Computed values

crystal & symmetry & system & method & remark & result \\
\hline
Sc5As4Se & I4/m & neutral Sc vacancy (next to 4 As and 2 Se), 30-atom cell & r²SCAN+SOC & - & electronic DOS in a window of about ±0.4 eV centered on the Fermi energy 0.139 states/eV per atom \\
Al1 Mo1 N2 Ta2 & #129 & Ga_{Al}, 1 in 8 & r2SCAN & - & electronic DOS in a window of about ±0.4 eV centered on the Fermi energy 0.291 states/eV per atom \\
Cr5 P4 & #87 & Mn_{Cr} (12-fold site), 1 in 15 & r2SCAN & - & electronic DOS in a window of about ±0.4 eV centered on the Fermi energy 0.477 states/eV per atom; spin polarization near the Fermi level 30.07 %; net spin magnetization integrated over the cell 2.815 μ_B; largest local magnetic moment (spin contribution) 2.762 μ_B \\
Ti4RuNi3Si4 & Pm & neutral Ru-on-Ti antisite (site 1 of 4), 24-atom cell & r²SCAN+SOC & - & electronic DOS in a window of about ±0.4 eV centered on the Fermi energy 0.622 states/eV per atom \\
Al2 Mo1 Ru3 & #123 & Zn_{Al}, 1 in 8 & PBEsol & - & electronic DOS in a window of about ±0.4 eV centered on the Fermi energy 0.681 states/eV per atom \\
Al2 As1 Ga1 N2 & #156 & neutral V_{As} (site 1 of 2), 48-atom cell & HSE06 & - & electronic DOS in a window of about ±0.4 eV centered on the Fermi energy 0.111 states/eV per atom \\
Nb1 Ni1 Ta1 & #69 & Pd_{Ni}, 1 in 12 & r2SCAN & - & electronic DOS in a window of about ±0.4 eV centered on the Fermi energy 0.908 states/eV per atom \\
Al2 Ge1 La2 Pb3 & #156 & - & LDA & doubtful: this method may have relaxed the cell to another structure than the given one & electronic DOS in a window of about ±0.4 eV centered on the Fermi energy 0.407 states/eV per atom \\
Nb1 O1 Zr3 & #166 & N_{O}, 1 in 7 & PBEsol & - & electronic DOS in a window of about ±0.4 eV centered on the Fermi energy 0.824 states/eV per atom \\
ordered Ta0.75Nb0.25Co2 & #115 & - & N12 & - & electronic DOS in a window of about ±0.4 eV centered on the Fermi energy 1.570 states/eV per atom; spin polarization near the Fermi level -5.28 %; largest local magnetic moment (spin contribution) 0.177 μ_B \\
Sb2 Ti6 V1 & #189 & neutral N_{i}, 27-atom cell & rev-vdW-DF2 & - & electronic DOS in a window of about ±0.4 eV centered on the Fermi energy 1.022 states/eV per atom \\
ordered Hf0.25Zr0.75NiGe & #6 & - & r2SCAN & - & electronic DOS in a window of about ±0.4 eV centered on the Fermi energy 0.411 states/eV per atom; mixing energy relative to HfNiGe and ZrNiGe in the Pnma structure 0.460 meV per atom \\
Mg15 Sc1 & #187 & - & HSE12s & - & electronic DOS in a window of about ±0.4 eV centered on the Fermi energy 0.414 states/eV per atom \\
Hf2Ir2Co2InAl & P-4m2 & Ni substituting for Co, 1 in 8 & r2SCAN & - & electronic DOS in a window of about ±0.4 eV centered on the Fermi energy 0.309 states/eV per atom; spin polarization near the Fermi level 67.09 %; net spin magnetization integrated over the cell 9.005 μ_B; largest local magnetic moment (spin contribution) 1.480 μ_B \\
Al4 Co5 Ge1 & #123 & Fe_{Co} (site 2 of 3), 1 in 20 & N12 & - & electronic DOS in a window of about ±0.4 eV centered on the Fermi energy 0.514 states/eV per atom; spin polarization near the Fermi level 8.63 %; net spin magnetization integrated over the cell 4.359 μ_B; largest local magnetic moment (spin contribution) 0.512 μ_B \\
UCu2Si2 & I4/mmm & Sr substituting for U, 1 in 5 & HSE06 & - & electronic DOS in a window of about ±0.4 eV centered on the Fermi energy 0.252 states/eV per atom; spin polarization near the Fermi level 28.87 %; net spin magnetization integrated over the cell 9.435 μ_B; largest local magnetic moment (spin contribution) 2.201 μ_B \\
Pd1 Pt1 Se1 Te3 & - & neutral V_{Te} (site 1 of 3) in a sheet, 24-atom cell & r2SCAN & - & electronic DOS in a window of about ±0.4 eV centered on the Fermi energy 0.425 states/eV per atom \\
CuAl2-type iron distannide & - & Nb_{Fe}, 1 in 8 & r²SCAN+rVV10 & not the ground state & electronic DOS in a window of about ±0.4 eV centered on the Fermi energy 0.523 states/eV per atom; spin polarization near the Fermi level -20.62 %; net spin magnetization integrated over the cell 14.64 μ_B; largest local magnetic moment (spin contribution) 2.569 μ_B \\
Mg5 Si3 Sr2 & #99 & neutral H_{i}, 30-atom cell & HSE12 & - & electronic DOS in a window of about ±0.4 eV centered on the Fermi energy 0.159 states/eV per atom \\
Mo2 Se8 Ta1 W1 & #44 & Nb_{Mo}, 1 in 4 & r²SCAN+D3(BJ) & doubtful: the cells may differ in a second way, such as a distortion that only some of them made, so their differences needn't come from the stated change & electronic DOS in a window of about ±0.4 eV centered on the Fermi energy 0.396 states/eV per atom \\
A15 wolfram & - & La_{W} (14-fold site), 1 in 32 & optB88-vdW & - & electronic DOS in a window of about ±0.4 eV centered on the Fermi energy 0.554 states/eV per atom \\
Hf5 Ru6 Zr1 & #65 & - & HSE06 & - & electronic DOS in a window of about ±0.4 eV centered on the Fermi energy 0.152 states/eV per atom \\
ZnC & P-3m1 & neutral Zn vacancy, 36-atom cell & HSE06+D3(BJ) & - & electronic DOS in a window of about ±0.4 eV centered on the Fermi energy 0.138 states/eV per atom \\
Pd3 Ti2 & #12 & In_{Ti}, 1 in 12 & r2SCAN & - & electronic DOS in a window of about ±0.4 eV centered on the Fermi energy 0.706 states/eV per atom \\